DFT results

gaseous TaF4(OH), name: tetrafluoro(hydroxo)tantalum / ωB97X-D3(BJ) / ∠(F–Ta–O)_max 118 °